When the reaction CHNH2* → NH2* + CH* on Cu(111) is calculated with optB88-vdW//rev-vdW-DF2 (remark: the same calculation in rev-vdW-DF2 missed its lab check), the transition-state energy relative to the adsorbed reactant is 1.35 eV.